Ca4Ag in I-42d by r2SCAN → states at the Fermi level 0.78 per eV per atom
CuSF in No. 2 by r2SCAN → states at the Fermi level 0.25 per eV per atom
CsCoUS$_{3}$ in No. 63 by r2SCAN+rVV10 → states at the Fermi level 0.26 per eV per atom
Ba$_{2}$Ag in No. 62 by r2SCAN → states at the Fermi level 0.78 per eV per atom
BaSrAu in No. 107 by r2SCAN+rVV10 → states at the Fermi level 0.72 per eV per atom
RbCuUS$_{3}$ in No. 63 by r2SCAN → states at the Fermi level 0.29 per eV per atom
Sr$_{2}$Ga in No. 139 by r2SCAN+rVV10 → states at the Fermi level 0.43 per eV per atom
Y$_{4}$C$_{2}$O in No. 74 by r2SCAN → states at the Fermi level 0.24 per eV per atom